DFT results

Crystal, Space group, System, Method, Remark, ²⁷Al C_Q [MHz], Atomic spin population (Voronoi partitioning) [electrons]
wurtzite AlN, P63mc, "Os on Al's site, charge +3, spin 1, about C3v symmetry, nucleus: Al with 4 N at 1.84 to 2.03 Å, 3.1 Å from the atom with the most spin, mean of 3 alike", DD-PBE0 on HSE06 geometries, -, 15.2, 0.013
corundum (alumina), -, "point defect Ir_Al, charge -3, spin 1/2, about C1 symmetry, nucleus: Al with 6 O at 1.84 to 1.97 Å, 4.44 Å from the atom with the most spin", DD-PBE0 on HSE06 geometries, this charge is never the stable one, -2.23, 0.006